According to r2SCAN+D3(BJ), monoclinic C4H6N6O3 [C2/c] (biaxial ε_∥ = +1.2%, (001) plane) has a calculated smallest direct gap of 2.540 eV.